r²SCAN predicts that Ti2Co7 (C2/m) (remark: doubtful) has a mean bond length between the Ti site and its 16 nearest neighbours of 2.806 Å.
HSE gives Lu<sub>2</sub>C (No. 164) a near-Fermi-level density of states (DOS, window half-width ≈ 0.2 eV) of 0.450 states/eV per atom and an average electron speed at the Fermi level of 3.051 10⁵ m/s.
GW (G₀W₀@r2SCAN) gives Y2InGaAl3Sb7 (Cm) (remark: doubtful) a computed E<sub>g</sub> of 0.29 eV.
HSE predicts that WPtGe (No. 62) (remark: doubtful: the cell's symmetry or starting geometry may have kept it from a lower structure) has a volume of 15.1 Å^3/atom.
rev-vdW-DF2 predicts that TiRuAl (No. 38) (-1.5% [001] uniaxial strain) has a near-Fermi-level density of states (DOS, window half-width ≈ 0.4 eV) of 1.034 states/eV per atom, an E<sub>strained</sub> − E<sub>unstrained</sub> of 2.180 meV per atom and a longitudinal stress in uniaxial tension (+) or compression (−) of -2.848 GPa.
WC predicts that Fe<sub>2</sub>Pt<sub>7</sub> (No. 162) (+1.5% [0001] uniaxial strain) has a near-Fermi-level density of states (DOS, window half-width ≈ 0.2 eV) of 0.903 states/eV per atom, a spin polarization near the Fermi level of -23.32 % and a largest atomic spin magnetic moment of 3.192 μB.
OFR2 gives BaRuO<sub>4</sub> (No. 141) a volume of 18.4 Å^3/atom.
r²SCAN gives Hf<sub>2</sub>Ta<sub>3</sub>Al<sub>6</sub> (No. 65) (in the unit cell of Ta<sub>3</sub>W<sub>2</sub>Al<sub>6</sub>) a mean distance to the closest neighbouring atom of 2.637 Å and a mean bond length between the Hf site and its 13 nearest neighbours of 2.898 Å.
TM gives Mo<sub>4</sub>GaTe<sub>4</sub>Se<sub>4</sub> (No. 216) (biaxial ε<sub>∥</sub> = -0.75%, (001) plane) a near-Fermi-level density of states (DOS, window half-width ≈ 0.4 eV) of 0.565 states/eV per atom.
HSE06+D3(BJ) predicts that C<sub>4</sub>H<sub>4</sub>I<sub>2</sub>HgN<sub>2</sub> (No. 15) has a lowest zone-center optical phonon frequency (negative if imaginary) of 22.61 cm⁻¹.
r²SCAN predicts that TaW2Ti4Cr2 (C2/m) has a volume of 15.4 Å^3/atom.
r2SCANh predicts that Li<sub>2</sub>MnSiSe<sub>4</sub> (No. 121) (+2.25% biaxial strain in (001), no Poisson relaxation) has a largest atomic spin magnetic moment of 4.514 μB.